{"compound": "TiN(111), with a full layer of O in the places of the next N, and H on one O in three", "system": "O atom (in C4H8O; bonded to C, and to 3 Ti of the surface) of reacted butanal (turned into C4H9O2 (with OH from the slab, on Ti)), coverage 1.08 per nm²", "method": "r2SCAN+rVV10", "remark": "an idealized termination; other products may be lower", "length of the O–C bond [angstrom]": 1.51, "shortest O–Ti bond length to the surface [angstrom]": 2.13, "longest adsorbate–surface O–Ti bond [angstrom]": 2.15, "perpendicular height above the outermost heavy atom of the adsorbate-free substrate [angstrom]": 0.1}
{"compound": "amorphous SiO2 surface with OH at an areal density of 4.1 nm⁻²", "system": "O atom (in a molecule with no bond to the surface; bonded to C and Si; accepting an H bond from O; one of 2 alike) of intact adsorbed SiPh(OMe)3, at a coverage of 0.69/nm²", "method": "r2SCAN+rVV10", "remark": "one small patch, and a learned potential made the glass; the surface is metastable, as it has a lower form", "length of the O–C bond [angstrom]": 1.43, "length of the O–Si bond [angstrom]": 1.65, "H-bond distance as acceptor, measured to the H on the donor O [angstrom]": 1.71, "perpendicular height above the outermost heavy atom of the adsorbate-free substrate [angstrom]": 0.3}